DFT results

## Ru(0001) (clean surface), reaction SiH3(NiPr2) → SiH2(NiPr2)* + H* (SiH3(NiPr2) = (diisopropylamino)silane), 1.01 nm² supercell
rev-vdW-DF2//r2SCAN+rVV10 results
remark: not checked against measurements; other bonds change too
reaction energy (from the separated reactants to the adsorbed products): -3.67 eV